Task: estimate the PBE+D3(BJ) result for monoclinic Sn2WNbS8 [Cm].
Answer: average volume per atom 20.4 Å3/atom